DFT results

one H substituting for O in amorphous In-Ga-Zn oxide (In:Ga:Zn = 2:1:1), one H–Ga bond (1.67 Å) and one H–Zn bond (1.78 Å), first O neighbour of H at 2.58 Å, defect in the +1 charge state by r2SCAN (remark: a learned potential made the glass; this method's wavenumbers just missed their lab check) -> ω_max of H (harmonic) 1574 cm-1, net atomic charge of H from Bader analysis -0.47 e
gas-phase dissociative ionization e⁻ + InMe3(NMe3) → InMe3 + NMe3⁺ + 2 e⁻ by r²SCAN-D4//ωB97X-D3(BJ) (remark: not checked against measurements) -> thermodynamic threshold energy at 0 K 8.28 eV